Simulation summary

Formula & Case & Functional & D(E) averaged from about 0.2 eV below to about 0.2 eV above E$_{F}$ [states/eV per atom] & avg. Fermi velocity v$_{F}$ [10⁵ m/s] \\
\hline
face-centered cubic Ir & 20 GPa & DFT-PBE & 0.848 & 8.384 \\